Simulation summary

the aqueous cleavage of the Si-Si bond of SiH2(SiH3)-SiH3 (a cluster model of silicon) by water (helped by ethylenediamine), 3 further explicit waters, etchant at 1 mol/L, associative path | LC-ωPBE-D3(BJ)/SMD//B3LYP-D4 (remark: this method missed its lab check) | relative Gibbs energy of the pre-reactive complex (25 °C, separated reactants as zero) 20.8 kJ/mol | Gibbs free energy difference ΔG at 25 °C of transition state 1 (Si-O formation accompanied by H transfer) with respect to the sum of the isolated reactants 69.6 kJ/mol | free-energy difference at 25 °C (first intermediate, an adduct, minus separated reactants) 61.0 kJ/mol | free energy of the Si–Si cleavage transition state TS2 at 25 °C relative to the reactants at infinite separation 81.2 kJ/mol | ΔG(separated reactants → Int2) at 25 °C, with the bond cleaved and a new substituent on the central atom 75.4 kJ/mol | Gibbs energy at 25 °C of the third reaction intermediate (bond broken, new group bonded to the center) minus that of the separated reactants 74.7 kJ/mol
gaseous SnH2, name: tin dihydride | ωB97M-V//ωB97X-D3(BJ) | Sn 5p contribution to the orbital occupied by the extra electron at the optimized anion geometry 100 % | excess-electron orbital RMS radius (optimised anion) 2.2 Å
the gas-phase ion-pair formation e⁻ + CrO2(NH2)2 → CrO(NH2)2⁺ + O⁻ + e⁻ | B2GP-PLYP-D3(BJ)//ωB97X-D3(BJ) (remark: not checked against measurements; the double hybrid and the other functionals disagree; a structure keeps a stray imaginary mode; spin-contaminated) | thermochemical threshold Eth(0 K) 13.37 eV
(2×1) Si(100) with Br on every dimer atom, one each, etch step (*Si)2(*SiBr)SiBr + Br(g) → (*Si)(*SiBr)SiBr2 + *Si• (Br• breaking the Si-Si back bond), 1.18 nm² cell | r2SCAN+rVV10 (remark: not checked against measurements; without the halogen atom's spin-orbit coupling) | energy of adsorption before the reaction step (negative if bound) -0.37 eV